Computed values

According to r²SCAN+rVV10, a gain peak (mostly the antisymmetric C-H stretch of CH3 bonded to N; the higher in wavenumber of 2 such) in the infrared difference spectrum (after less before, reacting groups only, field normal to the surface, 20 cm-1 line width) of the step O-H* + O-Hf(NEtMe)3* → (O)2Hf(NEtMe)2* + HNEtMe (earlier: Hf(NEtMe)4 binds at O-H and loses NEtMe as HNEtMe) on amorphous SiO2 with 4.1 OH per nm² (1.5 nm² cell) (remark: such values missed their lab check in r2SCAN+rVV10; one small patch, and a learned potential made the glass; the product may have lower forms) has an ω_harm of 3033 cm-1.
At the DFT-r2SCAN level, an O atom (bonded to 2 In and 1 Ga; 3.47 Å from the defect) at an O vacancy holding one H (charge -1; as H on metal; the missing O was bonded to 3 In; nearest metals In at 1.6 Å, In at 1.9 Å, In at 2.1 Å, Zn at 3.0 Å and Zn at 3.3 Å) in low-density amorphous InGaZnO4 (4.75 g/cm³) (remark: such values missed their lab check; a learned potential made the glass; it may ionize in a larger cell; metals trap two of the electrons, and in HSE06 such forms are almost never as stable as charge +1) shows a ¹⁷O C_Q of 5.19 MHz and an asymmetry ηQ of the quadrupole coupling tensor of 0.07.